Computed values

At the r²SCAN level, an O atom (bonded to 4 In; 3.77 Å from the defect) at interstitial H (charge +1; as a hydroxyl; nearest metals Zn at 2.4 Å, Ga at 2.5 Å, In at 2.6 Å, In at 2.7 Å and In at 2.7 Å) in amorphous 2:1:1 indium-gallium-zinc oxide (remark: such values missed their lab check; a learned potential made the glass) shows a quadrupole coupling C_Q of ¹⁷O of -2.59 MHz and a field-gradient asymmetry η of 0.22.
According to r²SCAN, an O atom (bonded to 1 In and 3 Zn; 3.67 Å from the defect) at an O vacancy holding one H (charge +1; as H on metal; the missing O was bonded to 2 Ga and 1 Zn; nearest metals Zn at 2.0 Å, Ga at 2.5 Å, Ga at 3.3 Å, In at 3.6 Å and In at 3.7 Å) in InGaZnO4 in a low-density amorphous state at 4.75 g/cm³ (remark: such values missed their lab check; a learned potential made the glass; includes a lasting rearrangement of the glass) has a quadrupole coupling C_Q of ¹⁷O of -3.07 MHz and a field-gradient asymmetry η of 0.78.
At the HSE06 on r²SCAN geometries level, an O atom (bonded to 3 Ga; 2.71 Å from the defect) at an O vacancy (charge 0; the missing O was bonded to 3 Ga; nearest metals Ga at 1.5 Å, Ga at 1.7 Å, Ga at 2.7 Å, Zn at 3.1 Å and Zn at 3.2 Å) in a-Ga-Zn-O (cation ratio Ga:Zn = 1:1) (remark: such values missed their lab check; a learned potential made the glass) shows a quadrupole coupling C_Q of ¹⁷O of 4.80 MHz.
According to LAK on r²SCAN geometries, an O atom (bonded to 1 In, 1 Ga and 2 Zn at 1.90 to 2.26 Å) in amorphous 2:2:1 indium-gallium-zinc oxide (defect-free quenched configuration #1) (remark: such values missed their lab check; a learned potential made the glass; the sign means little, as η is near 1) has a quadrupole coupling C_Q of ¹⁷O of -2.18 MHz.
According to r²SCAN with semicore states, an O atom (bonded to 3 Ga at 1.82 to 2.06 Å) in amorphous In-Ga-Zn oxide (In:Ga:Zn = 1:2:1) (defect-free, quenched sample 3) (remark: such values missed their lab check; a learned potential made the glass) has a quadrupole coupling C_Q of ¹⁷O of 5.37 MHz.
According to r²SCAN with semicore states, an O atom (bonded to 3 In and 1 Ga at 1.85 to 2.54 Å) in amorphous 4:1:1 indium-gallium-zinc oxide (defect-free quenched configuration #1) (remark: such values missed their lab check; a learned potential made the glass) has a quadrupole coupling C_Q of ¹⁷O of -2.18 MHz.
According to HSE06 on r²SCAN geometries, an O atom (bonded to 4 In; 2.97 Å from the defect) at an O vacancy holding one H (charge -1; as H on metal; the missing O was bonded to 2 In and 1 Ga; nearest metals Ga at 2.0 Å, In at 2.7 Å, In at 3.0 Å, In at 3.1 Å and In at 3.4 Å) in amorphous In-Ga-Zn oxide (In:Ga:Zn = 10:1:1) (remark: such values missed their lab check; a learned potential made the glass; it may ionize in a larger cell; metals trap two of the electrons, and in HSE06 such forms are almost never as stable as charge +1; includes a lasting rearrangement of the glass) has a quadrupole coupling C_Q of ¹⁷O of -2.98 MHz.
At the LAK on r²SCAN geometries level, an O atom (bonded to 2 In and 2 Zn; 3.71 Å from the defect) at interstitial H (charge +1; as a hydroxyl; nearest metals Zn at 2.3 Å, In at 2.4 Å, In at 2.5 Å, Zn at 2.6 Å and In at 3.0 Å) in amorphous In-Ga-Zn oxide (In:Ga:Zn = 5:1:6) (remark: such values missed their lab check; a learned potential made the glass) shows a quadrupole coupling C_Q of ¹⁷O of 1.42 MHz.
According to LAK on r²SCAN geometries, an O atom (bonded to 2 In and 1 Ga; 2.99 Å from the defect) at interstitial H (charge +1; as a hydroxyl; nearest metals Ga at 2.5 Å, Ga at 2.6 Å, In at 2.7 Å, In at 3.0 Å and In at 3.0 Å) in amorphous In-Ga oxide (In:Ga = 1:1) (remark: such values missed their lab check; a learned potential made the glass) has a quadrupole coupling C_Q of ¹⁷O of 4.19 MHz.
According to HSE06 on r²SCAN geometries, an O atom (bonded to 2 In, 2 Ga and 1 Zn at 1.83 to 2.57 Å) in amorphous 4:2:3 indium-gallium-zinc oxide (defect-free quenched configuration #5) (remark: such values missed their lab check; a learned potential made the glass) has a quadrupole coupling C_Q of ¹⁷O of -2.58 MHz.